Calculated properties

compound	symmetry	functional	Sommerfeld coefficient γ in r2SCAN [mJ/(mol K²)]
Ca2NiPd2	Immm, #71	r2SCAN with the coupling to phonons	4.36
La2Rh3Y2	I213, #199	r2SCAN with the coupling to phonons	15.19
EuGe2-type calcium disilicide	-	r2SCAN with the coupling to phonons	1.34
Ga4NiTb	Cmcm, #63	r2SCAN with the coupling to phonons	6.43
I3La4Sn2	P-3m1, #164	r2SCAN with the coupling to phonons	10.66
In2Ir5Sn5	I4mm, #107	r2SCAN with the coupling to phonons	24.45
C5Ta2Zr3	R-3m, #166	r2SCAN with the coupling to phonons	9.34
BeSc6Te2	P-62m, #189	r2SCAN with the coupling to phonons	24.17
rhombohedral CuLaO3	-	r2SCAN with the coupling to phonons	4.42
N4TiZr3	R-3m, #166	r2SCAN with the coupling to phonons	11.92
Ga3RuZr2	Pm, #6	r2SCAN with the coupling to phonons	14.16
As4S3Sc8	C2/m, #12	r2SCAN with the coupling to phonons	22.64